compound & system & functional & remark & result \\
\hline
an isolated pair of neutral Sc and Pt atoms & lowest electronic state found, relative to the separate atoms & scalar-relativistic MP2 & not checked against measurements; lacks spin-orbit coupling, which matters here & interaction energy (1 Å apart) 141.9 eV; interaction energy (1.1 Å apart) 85.96 eV; interaction energy (1.2 Å apart) 51.22 eV; interaction energy (1.3 Å apart) 29.42 eV; interaction energy (2 Å apart) -5.600 eV \\
isolated system of one neutral rubidium atom and one neutral hafnium atom & lowest electronic state found, relative to the separated-atom limit & scalar-relativistic MP2 & not checked against measurements; lacks spin-orbit coupling, which matters here & interaction energy (1.8 Å apart) 10.27 eV; interaction energy (2 Å apart) 5.273 eV; interaction energy (2.2 Å apart) 2.836 eV; interaction energy (2.4 Å apart) 1.586 eV; interaction energy (2.6 Å apart) 0.958 eV; interaction energy (2.8 Å apart) 0.606 eV \\
isolated system of one neutral phosphorus atom and one neutral ruthenium atom & lowest electronic state found, relative to the separated-atom limit & scalar-relativistic r2SCAN & not checked against measurements & interaction energy (1.8 Å apart) -2.319 eV; interaction energy (2 Å apart) -3.296 eV \\
isolated system of one neutral magnesium atom and one neutral cesium atom & lowest electronic state found, relative to the separated-atom limit & scalar-relativistic Hartree-Fock & not checked against measurements & interaction energy (3 Å apart) 1.183 eV; interaction energy (3.25 Å apart) 0.719 eV; interaction energy (3.5 Å apart) 0.426 eV; interaction energy (3.75 Å apart) 0.246 eV \\
isolated system of one neutral zirconium atom and one neutral osmium atom & lowest electronic state found, relative to the separated-atom limit & scalar-relativistic ωB97M-V & not checked against measurements & interaction energy (0.8 Å apart) 626.3 eV; interaction energy (0.9 Å apart) 372.2 eV; interaction energy (1 Å apart) 222.1 eV \\
isolated system of one neutral ruthenium atom and one neutral tin atom & lowest electronic state found, relative to the separated-atom limit & scalar-relativistic MP2 & not checked against measurements; less sure, as one determinant describes the pair poorly & interaction energy (2.2 Å apart) -1.286 eV \\
isolated system of one neutral iron atom and one neutral hafnium atom & lowest electronic state found, relative to the separated-atom limit & scalar-relativistic ωB97M-V & not checked against measurements & interaction energy (0.7 Å apart) 664.0 eV; interaction energy (0.8 Å apart) 365.3 eV; interaction energy (0.9 Å apart) 206.3 eV \\
an isolated pair of neutral B and Hg atoms & lowest electronic state found, relative to the separate atoms & scalar-relativistic CCSD(T) & not checked against measurements & interaction energy (1.1 Å apart) 32.76 eV; interaction energy (1.2 Å apart) 21.12 eV; interaction energy (1.3 Å apart) 13.62 eV; interaction energy (1.4 Å apart) 8.698 eV; interaction energy (1.5 Å apart) 5.495 eV; interaction energy (1.6 Å apart) 3.348 eV \\
isolated system of one neutral indium atom and one neutral lead atom & lowest electronic state found, relative to the separated-atom limit & scalar-relativistic ωB97M-V & not checked against measurements; lacks spin-orbit coupling, which matters here & interaction energy (2 Å apart) 4.052 eV; interaction energy (2.2 Å apart) 0.925 eV; interaction energy (2.4 Å apart) -0.737 eV; interaction energy (2.6 Å apart) -1.445 eV \\
an isolated pair of neutral Ca and Ir atoms & lowest electronic state found, relative to the separate atoms & scalar-relativistic r2SCAN & not checked against measurements & interaction energy (0.7 Å apart) 656.8 eV; interaction energy (0.8 Å apart) 382.8 eV; interaction energy (0.9 Å apart) 227.1 eV \\
isolated system of one neutral helium atom and one neutral platinum atom & lowest electronic state found, relative to the separated-atom limit & scalar-relativistic LDA & not checked against measurements & interaction energy (0.35 Å apart) 700.4 eV; interaction energy (0.4 Å apart) 492.3 eV; interaction energy (0.45 Å apart) 351.9 eV; interaction energy (0.5 Å apart) 255.3 eV \\
isolated system of one neutral gallium atom and one neutral arsenic atom & lowest electronic state found, relative to the separated-atom limit & scalar-relativistic ωB97M-V & not checked against measurements & interaction energy (0.25 Å apart) 10396.6 eV; interaction energy (0.3 Å apart) 6847.4 eV; interaction energy (0.35 Å apart) 4513.1 eV; interaction energy (0.4 Å apart) 3100.9 eV; interaction energy (0.45 Å apart) 2223.4 eV; interaction energy (0.5 Å apart) 1623.2 eV \\